First-principles data

Formula, Symmetry, Case, Method, Remark, Result
Hg3S2Se, No. 36, -, r2SCAN meta-GGA, -, mean atomic volume 27.2 Å3/atom
tin telluride Sn2Te5, No. 12, "(010) surface, d_slab = 6.4 Å", WC, -, work function 4.25 eV
beryllium silver tin telluride BeAg2SnTe4, No. 121, "(100) surface, d_slab = 9.1 Å", GGA-PBEsol, -, ionization energy 4.81 eV
TiSi4C5, No. 44, "neutral Va(Ti), 50-atom host supercell", r2SCAN meta-GGA, -, M_tot per cell 2 μB
calcium tin sulfide CaSn3S4, No. 65, -, DFT-LDA, -, computed HOMO-LUMO energy gap ΔEHL 0.000 eV
tantalum niobium carbide Ta4Nb2C5, No. 12, "Cl(C) (site 3 of 3), dopant: Cl, 6.67%", r2SCAN meta-GGA, -, density of states N(E) averaged over approximately EF ± 0.4 eV 0.323 states/eV per atom
Nb-Li-Ga compound Nb10LiGa7, No. 8, small pair separation, GGA-PBEsol, "doubtful: the cells may differ in a second way, such as a distortion that only some of them made, so their differences needn't come from the stated change", binding energy Eb of the defect pair (negative for attraction) -0.941 eV
yttrium indium selenide YInSe2, No. 160, "(11-20) surface, d_slab = 4.0 Å", DFT-LDA, -, ionization energy 5.54 eV
cadmium mercury magnesium oxide CdHg3Mg2O6, No. 1, -, PBEsol+D3(BJ), doubtful: the gap is so narrow that the bands may be crossed or inverted, computed E_gap 0.09 eV
KV3O8, P21/m, "Li substituting for K, 1 in 4", vdW-DF-C09, doubtful: it includes the strain energy of another functional's geometry, substitution energy 1.03 eV
gallium aluminum antimonide Ga5Al2Sb7, No. 1, -, HSE06 hybrid DFT, -, computed largest energy gap near the Fermi level 1.172 eV; computed HOMO-LUMO energy gap ΔEHL 1.172 eV
magnesium copper arsenide MgCuAs, No. 186, "(10-10) surface, d_slab = 14.2 Å", BEEF-vdW, doubtful: it includes the strain energy of another functional's geometry, surface energy per unit area 0.95 J/m^2
Hf-Ta-Al compound HfTa2Al2, -, "(100) thin film, film thickness ~11 Å, plane indexed on the ordered lattice, In replacing the outermost Al atoms", r2SCAN meta-GGA, -, density of states N(E) averaged over approximately EF ± 0.2 eV 0.870 states/eV per atom
ordered Zr0.8Ti0.2In, No. 123, -, GGA-PBEsol, -, softest optical mode frequency at q = 0 (negative if unstable) 48.29 cm^-1
ordered Ga0.4Al0.6P0.8As0.2, No. 44, -, rSCAN, -, directionally averaged hole effective mass (harmonic mean) 0.289 m_e
Mg2Al2Se5, P-3m1, "In substituting for Al, 1 in 8", HSE06+D3(BJ), -, computed largest energy gap near the Fermi level 1.989 eV; computed HOMO-LUMO energy gap ΔEHL 1.989 eV